First-principles data

Within PBEsol on r2SCAN+rVV10 geometries, a free-standing HfO2 slab (parent phase: tetragonal P42/nmc, orientation: (101), cation layers: 6) (indexed on a 3.6 × 3.6 × 5.2 Å cell, with 2 H2O taken up on each face, doped with 2 Y for Hf and 1 O vacancy per 45 Å² cell, dopants in the second cation layer at the face with the lower vacuum level before doping) (remark: the same calculation in r2SCAN+rVV10 missed its lab check; the doped film is only metastable with the dopants in the middle) is found to have an E_seg(Y) relative to the slab's central layers (negative means segregation is preferred) of 0.035 eV per Y.